DFT results

| Compound | Space group | Case | Method | Density of states N(E) averaged over approximately E_F ± 0.4 eV [states/eV per atom] |
|---|---|---|---|---|
| Ti₄Ta₃NbC₈ | C2/m | point defect P(C) (site 2 of 4), 12.5% P doping | AM05 | 0.360 |